Computed values

[HSE06 hybrid DFT] Mo2Ta3W in P4/mmm, (110) facet, 6.8 Å thick film: density of states within about 0.2 eV of the Fermi energy = 0.811 states/eV per atom
[PET-OMAD-S (machine-learned potential)] KNaPdS2 in Cmc21: bulk modulus K = 37 GPa
[DFT (PBEsol)] Cd3Hg2Te5 in Cm, neutral Te vacancy (next to 3 Cd and 1 Hg), 30-atom cell: computed largest Eg near the Fermi energy = 0.399 eV, computed energy of the lowest unoccupied state relative to the highest occupied state = 0.399 eV
[r2SCAN+D3(BJ)-ATM] C2OTi3 in C2/m, (010) facet, 4.5 Å thick film: surface energy = 3.02 J m⁻²